DFT results

crystal, symmetry, theory, ε2 at 0.5 eV excluding the intraband (Drude) term, ε2 at 0.75 eV excluding the intraband (Drude) term, ε2 at 1 eV excluding the intraband (Drude) term, ε2 at 1.25 eV excluding the intraband (Drude) term, ε2 at 1.5 eV excluding the intraband (Drude) term, ε2 at 2 eV excluding the intraband (Drude) term
Hf4NS5, C2/m, DFT (r2SCAN), 12, 3.6, 1.1, 0.80, 4.2, 20